r²SCAN predicts that Ge1 Hf1 Rh1 in P6̄2m, no. 189 has an atomic volume of 16.3 A^3/atom.
MACE-MPA-0 (machine-learned potential) gives HfGeO4 in I41/amd a Voigt–Reuss–Hill shear modulus of 76.84 GPa, an aggregate Young's modulus Y (VRH) of 204.2 GPa, an elastic constant C11 of 337.7 GPa, an elastic constant C12 of 81.29 GPa, an elastic constant C13 of 137.8 GPa and an elastic constant C33 of 429.7 GPa.